DFT results

According to r2SCAN+rVV10, the band of the rock of CH3 bonded to C (mixed with the skeletal bend at N bonded to two C and Ru; the 5th highest in wavenumber of 5 such; one mode per cell) at the reacting site after the step SiH3(NiPr2) → SiH3* + NiPr2* on bare Ru(0001) (1.0 nm² cell) (remark: the product may have lower forms) has a contribution of the assigned motion to the band of 59 %.
According to PBEsol (partly with r2SCAN force constants) + T-matrix, In on Al's site in alpha-Al2O3 (R-3c) (neutral) (remark: not checked against measurements) has a lowest resonant phonon-scattering frequency, sharp or broad, from the scattering phase shifts of 4.1 THz.
According to r²SCAN, rutile-phase GeO2 (space group P42/mnm) with 4.17% of the Ge atoms replaced by Si (1.5×10²¹ cm⁻³) (periodic array of neutral dopants, at the undoped r2SCAN lattice) (remark: not checked against measurements) has a mean stress-free linear lattice strain of -0.234 %, a (c − c₀)/c₀ expected on cell optimisation of -0.294 %, a strain normal to the c axis if the cell were allowed to relax of -0.204 %, a dopant lattice expansion coefficient β = (Δa/a)/N of -1.57 Å³ and a calculated band gap change due to dopant-induced lattice strain alone of 0.101 eV.
According to LAK on r2SCAN geometries, an O atom (bonded to 3 In; 3.57 Å from the defect) at interstitial H (charge +1; as a hydroxyl; nearest metals In at 2.6 Å, In at 2.7 Å, In at 3.1 Å, In at 3.3 Å and In at 3.4 Å) in amorphous-phase In2O3 (remark: such values missed their lab check; a learned potential made the glass; includes a lasting rearrangement of the glass) has an electric quadrupole coupling constant C_Q of the O-17 nucleus of -3.23 MHz.
According to r2SCAN+rVV10//rev-vdW-DF2, SiH3CH3* → SiH2CH3* + H* on Co/Si-terminated CoSi(100) with 1.9 EtCp/nm² preadsorbed (1.56 nm² cell) (remark: the same calculation in rev-vdW-DF2 missed its lab check on clean surfaces' barriers; the slab's lower magnetic state isn't used) has a reverse activation energy relative to the separately adsorbed products of 0.52 eV and a saddle-point energy with respect to the gaseous reactant of -1.20 eV.
At the HSE level, a lead-for-germanium substitution (PbGe) in triclinic ordered GeSe0.75S0.25 (P-1) (an ordered alloy, on the 2i site with 1 S + 2 Se neighbours at a mean 2.53 Å, with the pure elements as reservoirs) (remark: not checked against measurements) shows a midgap formation energy of -0.60 eV, a defect charge state q (EF at midgap) of 0.00 e and a defect formation energy at the valence band maximum (q = 0) of -0.60 eV.
At the HSE06 on r2SCAN geometries level, an O atom (of a hydroxyl; neighbours In at 2.21 Å (which has 6 O), In at 2.23 Å (6 O), In at 2.29 Å (6 O); H at 0.972 Å; 0.97 Å from the defect) at interstitial H (charge +1; as a hydroxyl; nearest metals In at 2.6 Å, In at 2.6 Å, In at 2.6 Å, Ga at 2.7 Å and In at 2.8 Å) in amorphous In-Ga-Zn-O (In:Ga:Zn = 3:1:1) (remark: such values missed their lab check; a learned potential made the glass; includes a lasting rearrangement of the glass) shows an electric quadrupole coupling constant C_Q of the O-17 nucleus of -6.15 MHz and a quadrupolar asymmetry of 0.67.
According to LDA, a bilayer of MoSSe (Se-Mo-S from the bottom) on MoSSe (S-Mo-Se from the bottom) sliding from AbA BcB to AbA CaC stacking (under a vertical pressure of 4 GPa, sites lettered from the bottom, anions in capitals) (remark: not checked against measurements) has a C11 (2D, monolayer) of 135.2 N/m and a C12 (2D, monolayer) of 29.4 N/m.